Calculated properties

crystal & symmetry & system & functional & remark & result \\
\hline
CuNiYMg & F-43m, no. 216 & - & PBEsol & - & C44 29.02 GPa; VRH Poisson's ratio 0.348; polycrystalline longitudinal sound velocity 4.625 km/s; polycrystalline transverse sound velocity 2.233 km/s; θD^el 290.8 K \\
PtPS & P2₁3, no. 198 & - & HSE06 & doubtful: it includes the strain energy of another functional's geometry & E_f -0.5 eV atom⁻¹ \\
Au₂CaSi₂ & I4/mmm, no. 139 & - & r2SCAN+SOC & - & density of states N(E) averaged over approximately EF ± 0.2 eV 0.261 states/eV per atom \\
Ba₂Ca₂Cd₂AsPBi₂ & Cm, no. 8 & - & GLLB-SC & - & reciprocal of the direction-averaged inverse hole effective mass 0.150 m₀ \\
Al₃Ru₆TaTi₂ & P-3m1, no. 164 & (10-10)-oriented surface, thickness t = 7.4 Å & vdW-DF2 & - & density of states N(E) averaged over approximately EF ± 0.2 eV 0.750 states/eV per atom \\
C15 Cr₂Zr & Fd-3m, no. 227 & tungsten substitutional on zirconium, 1 in every 8 substituted & PBEsol & doubtful: the average over energy may be far from the value at the Fermi level itself, and can even change the other way & density of states N(E) averaged over approximately EF ± 0.4 eV 0.791 states/eV per atom \\
Sn₃Zn₃TaZr₂Mg₃ & P-1, no. 2 & - & GAM & - & V/N 19 Å³ per atom \\
Mn₃Ge & I4/mmm, no. 139 & neutral germanium vacancy defect, Mn-rich limit, 32-atom supercell & r²SCAN & - & defect formation energy 1.9 eV \\
La₂MgSiO₆ & I4/m, no. 87 & - & MACE-MPA-0 (machine-learned potential) & - & V/N 11 Å³ per atom \\
SnCuLa₃S₇ & P6₃, no. 173 & silver substitutional on copper, 1 in every 4 substituted & GW (G0W0 from PBEsol) & - & calculated widest gap in the density of states around EF 3.042 eV; calculated electronic gap between occupied and empty levels 3.042 eV \\
Mo₅Ta₂ & R-3m, no. 166 & (10-11)-oriented surface, thickness t = 7.6 Å & PBEsol & - & workfunction 4.1 eV \\
Cu₂BeI₄ & I-42m, no. 121 & platinum substitutional on copper, 1 in every 10 substituted & SOGGA & - & net spin magnetization integrated over the cell 0.998 μB; largest single-site spin moment (m_max) 0.442 μB \\
Al₄RhMg₂Ge₂ & C2/m, no. 12 & neutral rhodium-on-germanium antisite, 36-atom supercell & mBEEF & - & density of states N(E) averaged over approximately EF ± 0.4 eV 0.219 states/eV per atom \\
ordered AlAs₀.₇₅Sb₀.₂₅ & Amm2, no. 38 & phosphorus substitutional on antimony, 1 in every 4 substituted & HSE06 & doubtful: it includes the strain energy of another functional's geometry & substitution energy E_sub -1.0 eV \\
CdTlSbBr₆ & P312, no. 149 & (11-20)-oriented surface, thickness t = 7.1 Å & HLE16 & - & electron affinity 5.0 eV \\
AgAsS & Pnma, no. 62 & (0 0 1)-oriented surface, thickness t = 5.9 Å & PET-OMat-S (machine-learned potential) & - & surface formation energy 0.7 J/m2 \\
Sn3GeSi2N8 & R3m & neutral Si-on-N antisite (next to 1 Ge), 28-atom cell, from the pure elements & r²SCAN & - & defect formation energy 7.5 eV \\
NbCu₂KSe₄ & Pm, no. 6 & - & EV93 & - & calculated widest gap in the density of states around EF 1.608 eV; calculated electronic gap between occupied and empty levels 1.608 eV \\
Cu₂CaAs₂ & P4/nmm, no. 129 & (1 0 0)-oriented surface, thickness t = 4.1 Å & HSEsol & doubtful: it includes the strain energy of another functional's geometry & surface formation energy 0.8 J/m2 \\
Hf5Ge3 & P63/mcm & Nb substituting for Hf (8-fold site), 1 in 20 & SG4 & doubtful: it includes the strain energy of another functional's geometry & substitution energy E_sub 0.0 eV \\
Fe₇Zr₆ & R-3m, no. 166 & - & PBEsol & - & lattice parameter a 4.938 Å; lattice constant c 27.93 Å; mass per unit volume 7.926 g/cm3; mean distance to the closest neighbouring atom 2.616 Å; shortest interatomic contact 2.457 Å \\
SnPdF₆ & P-31c, no. 163 & indium substitutional on palladium, 1 in every 6 substituted & PBEsol & - & substitution energy E_sub -5.2 eV \\
Ti₂N₂O & Cmc2₁, no. 36 & - & LDA & - & θD^el 390.7 K \\
ruthenium monophosphide & C2/m, no. 12 & - & PET-OMat-S (machine-learned potential) & - & G_Hill 36.45 GPa; Young's modulus (Voigt–Reuss–Hill average) 103.2 GPa; VRH Poisson's ratio 0.415; polycrystalline longitudinal sound velocity 5.644 km/s; polycrystalline transverse sound velocity 2.147 km/s; θD^el 301.8 K \\